{"compound": "outward F diffusion at PtSi(011) (Si-terminated)", "system": "b < a < c setting, F coverage 1.3 nm⁻², lowest-energy site ≤ 2.37 Å deep → lowest-energy surface site", "method": "rev-vdW-DF2 + harmonic transition-state theory", "remark": "not checked against measurements; the saddle leads to a state with a displaced host atom", "log10 of the rate constant in s⁻¹ (200 °C)": 0.9, "log10 of the rate constant in s⁻¹ (300 °C)": 2.9, "log10 of the rate constant in s⁻¹ (400 °C)": 4.4}
{"compound": "the gas-phase protolysis MoH2(EtCp)2 + HI → MoH2(EtCp)I + EtCpH", "system": "EtCpH: 1-ethylcyclopentadiene", "method": "PBE0-D3(BJ)//ωB97X-D3(BJ)", "remark": "the same calculation in ωB97M-V missed its lab check on activation energies", "activation enthalpy at 298 K (from separated reactants, singlet path) [kJ/mol]": 157.7}
{"compound": "amorphous multicomponent oxide with In, Ga and Zn cations in a mole ratio of 4:2:3", "system": "Zn atom (bonded to 4 O; 2.81 Å from the defect) at interstitial H (charge -1; as H on metal; nearest metals Zn at 1.6 Å, In at 2.0 Å, Zn at 2.7 Å, Zn at 2.8 Å and Zn at 3.1 Å)", "method": "r2SCAN meta-GGA", "remark": "not checked against measurements; a learned potential made the glass; usually not the lowest form at this charge; includes a lasting rearrangement of the glass; without the cell's charged background, about 0.2 eV higher per unit of positive charge; with the core hole its sign may differ", "initial-state Zn 1s binding-energy shift (relative to its element's mean in the defect-free film) [eV]": 0.26, "initial-state Zn 1s binding-energy shift (relative to the same atom without the defect) [eV]": -0.12}
{"compound": "gaseous SiF2(OH)", "system": "name: difluoro(hydroxo)silicon", "method": "G0W0@ωB97X-D3(BJ)//ωB97X-D3(BJ)", "remark": "not checked against measurements", "binding energy of occupied level 13 (counted from the highest, with levels of like energy grouped) [eV]": 37.6, "binding energy of occupied level 14 (counted from the highest, with levels of like energy grouped) [eV]": 38.1}
{"compound": "rutile SnO2", "space_group": "P42/mnm", "system": "Sb on Sn's site next to a vacancy of Sn, charge -2, spin 1/2, about C1 symmetry, nucleus: Sb with 6 O at 1.88 to 2.07 Å, part of the defect, 5.11 Å from the atom with the most spin", "method": "DD-PBE0 on HSE06 geometries", "remark": "not fully relaxed; the sign means little, as η is near 1", "quadrupole coupling eQVzz/h of ¹²¹Sb [MHz]": -137}
{"compound": "Ti_Mo in MoSi2(110) (tetragonal, Mo/Si termination, site depth 4.6 Å)", "method": "rev-vdW-DF2", "remark": "this method missed its lab check on pure metals", "substitution energy (Ti taken from solid Ti, Mo returned to solid Mo) [eV]": 0.25}
{"compound": "bare Mo(110)", "system": "C atom (bonded to 3 H, and to 2 Mo of the surface) of intact adsorbed AlHMe2, coverage 0.89 per nm²", "method": "r2SCAN ΔSCF on r2SCAN+rVV10 geometries", "remark": "its lab check passed, but had no case like this; partly dissociated, with a bond stretched by over 18%; at best metastable, as a reacted form is lower", "core-level C 1s binding energy (from the Fermi level, calibrated to one measured line) [eV]": 284.06}
{"compound": "SiO2 (amorphous, dried, strained and exposed Si, free OH: 1.4/nm²)", "system": "C atom (bonded to H and 2 C; one of 3 alike) of intact adsorbed pyridine, adsorption density 0.69 nm⁻²", "method": "PBEsol ΔSCF on r2SCAN+rVV10 geometries", "remark": "not checked against measurements; one small patch, and a learned potential made the glass; the surface is metastable, as it has a lower form; less sure, as electrons probably drifted into a level that the hole pulls down", "core-level C 1s binding-energy shift (relative to C bonded to H and 2 C in gaseous pyridine, a mean over 3 such atoms) [eV]": 1.10}